cubic AlAs, B_As defect, neutral charge state, spin moment 2 μB, defect density 1×10²⁰ cm⁻³, within the RTA at 300 K
functional: r²SCAN + T-matrix and Boltzmann transport
remark: this method missed its lab check; leaves out scattering by the defect's spin or reorientation; rough, as its electronic state depends on the k-points; sensitive to a small gap between the defect's levels
frequency at which the cumulative κL reaches 50% of its total: 2.5 THz
phonon MFP at 50% thermal conductivity accumulation: 54 nm

Ga-Zn-O in the amorphous phase (Ga:Zn at. ratio 5:1), Ga atom (bonded to 4 O; 2.74 Å from the defect) at an O vacancy (charge +2; the missing O was bonded to 3 Ga; nearest metals Ga at 2.1 Å, Ga at 2.6 Å, Ga at 2.7 Å, Ga at 2.9 Å and Ga at 3.8 Å)
functional: LAK on r²SCAN geometries
remark: such values missed their lab check; a learned potential made the glass; includes a lasting rearrangement of the glass
⁷¹Ga quadrupolar coupling constant C_Q: 8.7 MHz